GaSeBr7 [Pc], -1% [100] uniaxial strain; r2SCAN+D3(BJ); longest distance from Br to its first shell of neighbours 2.354 Å
CaIn2CdCl6 [R3]; PET-OMAD-S (machine-learned potential); energy of formation -1.36 eV/atom
Co4Pd3Ni3 [P3m1], +2% uniaxial strain along [11-20]; EAM (force field); energy relative to the unstrained cell 2.158 meV/atom; uniaxial stress, positive in tension 2.666 GPa
ZrIr2Co [P4/mmm], -1.2% equibiaxial strain in (100); HSE06; density of states within about 0.2 eV of the Fermi level 0.461 states/eV per atom; mean Fermi velocity 5.989 10⁵ m/s; energy relative to the unstrained cell 6.001 meV/atom; mean in-plane stress, positive in tension -5.764 GPa
tetrachlorosilane (SiCl4) [C2/c]; r2SCAN+D3(BJ) (remark: doubtful: two programs disagree under rev-vdW-DF2); volume 27.7 Å³/atom
hafnium titanate (HfTiO4) [P-421m], +1.6% equibiaxial strain in (001); PBEsol; lattice constant a 4.779 Å; lattice constant c 6.093 Å; density 6.931 g/cm³; mean distance to the nearest neighbour 1.969 Å; shortest distance from Ti to its first shell of neighbours 1.932 Å; longest distance from Ti to its first shell of neighbours 2.046 Å; vs observed: unstrained HfTiO4 (Pbcn): density 7.21 g/cm³
RbBrI6 [R-3m]; HSE06; calculated smallest direct gap 2.062 eV; hole mass (harmonic mean over directions) 1.447 m_e
YSc2InN4 [Cm]; DD-r2SCANH; calculated smallest direct gap 2.455 eV